DFT results

| Formula | Space group | Functional | Result |
|---|---|---|---|
| La4Sb2AsN2 | C2/m | r2SCAN+rVV10 | Bader volume averaged over La sites 24.9 Å³; Bader volume averaged over Sb sites 48.3 Å³; Bader volume averaged over As sites 38.6 Å³; Bader volume averaged over N sites 16.7 Å³ |
| orthorhombic Al10Ru2La | Cmcm, orthorhombic | r2SCAN | occupation n_5d per La atom 2.5; La 5d-band center vs. EF (occupied states) -2.68 eV; occupation n_4f per La atom 0.2; La 4f-band center vs. EF (occupied states) -1.63 eV; occupation n_4d per Ru atom 7.7; Ru 4d-band center vs. EF (occupied states) -2.63 eV |